Computed values

Within r²SCAN+U, Na2MgMn2O6 (space group R-3, no. 148) is found to have an average manganese spin moment with its induced spin polarisation included of 3 Bohr magnetons.

NdPdAs (space group P63/mmc) was studied in r2SCAN, where its CIELAB lightness L* equals 75, its a* equals 0.00, its CIE 1976 b* coordinate equals 12 and its CIELAB chroma C* equals 12.

Pt2TiS6 (space group C2/m, no. 12) was studied in r²SCAN+rVV10, where its average Bader volume per Pt atom equals 15.5 Å^3, its average Bader volume per Ti atom equals 8.7 Å^3 and its average Bader volume per S atom equals 23.1 Å^3.

Within HSE06, Mn4AuS8 (space group F-43m, no. 216) is found to have a calculated bandgap energy of 0.00 eV.

Na3CeBr6 (space group C2) was studied in r²SCAN+U, where its Ce 5d orbital occupancy per atom equals 1.6, its Ce 4f orbital occupancy per atom equals 1.2, its centroid of the occupied Ce 4f PDOS (E_VBM = 0) equals -0.18 eV, its Br 4p orbital occupancy per atom equals 5.5 and its centroid of the occupied Br 4p PDOS (E_VBM = 0) equals -2.30 eV.

Within r2SCAN, Nb4Fe4Si7 (space group I4/mmm, no. 139) is found to have an unscreened plasma frequency of 2.15 eV, a root-mean-square Fermi velocity of 2.16 ×10⁵ m/s, a product of electrical resistivity ρ and carrier mean free path λ of 25.3 ×10⁻¹⁶ Ω m², a minimum plasma energy ħω_p of 2.04 eV, a ħω_p (max) of 2.36 eV and a ρλ product along the best axis of 22.6 ×10⁻¹⁶ Ω m².

Within r²SCAN+rVV10, La2ZrTe5 (space group Pnma, no. 62) is found to have a shortest Zr–Te distance of 2.90 Å and a shortest La–Te distance of 3.25 Å.

K2NiPuO6 (space group I4/mmm, no. 139) was studied in r²SCAN+U, where its cell volume per atom equals 12.9 A^3/atom.

Within r²SCAN+rVV10, KCuCl4 (space group P21/c) is found to have an electron effective mass at 5° from the normal to the bc plane of 3.5 m₀, an electron effective mass along [010] of 12 m₀ and an electron m* at 5° relative to the c axis of 16 m₀.

Within r2SCAN, Ba2Pu2O7 (space group Imma) is found to have a convex hull distance ΔE_hull of 8 meV/atom, an E_coh of 5.95 eV/atom, a ρ_calc of 7.80 g/cm³ and an E_form (SOC) of -3.242 eV/atom.

TaNb2W (space group Fm-3m, no. 225) was studied in r2SCAN, where its density of states at the Fermi level with spin-orbit coupling equals 1.04 per eV per atom and its cohesive energy per atom with spin-orbit coupling (SOC) equals 6.96 eV/atom.

Ba4Nb2TcO12 (space group R3m, no. 160) was studied in r2SCAN, where its V_zz at the Tc nucleus equals -11.9 ×10²¹ V/m², its asymmetry parameter of the electric field gradient at Tc equals 0.00, its absolute value of the nuclear quadrupole coupling constant of technetium equals 37.0 MHz and its highest NQR transition frequency for Tc equals 6.17 MHz.

Within r2SCAN, Zn2GeF6 (space group P-31m, no. 162) is found to have a modulus of rigidity of 26.4 GPa, a Young's modulus of elasticity of 71.9 GPa, a Poisson's ratio of 0.36, a ρ_calc of 4.58 g/cm³, a bulk modulus of elasticity of 81.7 GPa and a universal anisotropy factor A_U of 0.77.

Within r2SCAN, FePt14Ga (space group Amm2) is found to have a total magnetic moment per atom of 0.00 μB/atom.

Within r2SCAN, KPbO2 (space group P-1) is found to have a K 3p orbital occupancy per atom of 6.0, a centroid of the occupied K 3p PDOS (E_VBM = 0) of -12.41 eV, a Pb 6s orbital occupancy per atom of 1.3, a centroid of the occupied Pb 6s PDOS (E_VBM = 0) of -6.42 eV, a Pb 6p orbital occupancy per atom of 1.1 and a centroid of the occupied Pb 6p PDOS (E_VBM = 0) of -2.61 eV.

Within r²SCAN+rVV10 shifted to the HSE06 gap, KLiPuCl6 (space group P-31c, no. 163) is found to have an optical absorption edge at 1 μm⁻¹ (direct transitions only) of 3.47 eV, a calculated offset of the absorption onset above the band gap of 0.49 eV, an optical absorption edge at 10 μm⁻¹ (direct transitions only) of 4.13 eV, a direct-transition absorption coefficient α(589 nm) of 0.00 per μm and an ideal solar cell efficiency for a 0.5 μm thick absorber with direct absorption only of 1.8 %.

Within r2SCAN, CaBiRuO6 (space group P-31c, no. 163) is found to have an in-plane (ab) hole effective mass of 2.1 m₀ and a hole effective mass along [001] of 12 m₀.

NiSe3O9 (space group Cc) was studied in r²SCAN+U, where its calculated bandgap energy equals 3.07 eV.

Within r2SCAN, Sc6SiAs2Te3 (space group C2/m, no. 12) is found to have an ε″ (interband, 3 eV) of 10 and an ε″ (interband, 5 eV) of 8.6.

LaMo6Se4S4 (space group P1, no. 1) was studied in r2SCAN, where its DOS at E_F equals 0.52 per eV per atom.

Within r2SCAN, TiTa3Nb4 (space group P4/mmm, no. 123) is found to have a logarithmic volume derivative of the magnetic moment of 11.1 and a bulk modulus of elasticity of 169 GPa.

Hf4InC2Bi (space group P-6m2, no. 187) was studied in r2SCAN, where its ε′(633 nm) equals -0.94 and its dielectric loss factor ε″ at 633 nm wavelength equals 15.

Ti2V4Fe3C3 (space group C2/c, no. 15) was studied in r2SCAN, where its Ti 3d orbital occupancy per atom equals 2.8, its Ti 3d-band center vs. E_F (occupied states) equals -2.31 eV, its V 3d orbital occupancy per atom equals 3.9, its V 3d-band center vs. E_F (occupied states) equals -2.65 eV, its Fe 3d orbital occupancy per atom equals 6.7 and its Fe 3d-band center vs. E_F (occupied states) equals -2.59 eV.

Na4CrRh3S8 (space group R-3m, no. 166) was studied in r2SCAN, where its in-plane (ab) hole effective mass equals 3.6 m₀ and its hole effective mass along [001] equals 2.4 m₀.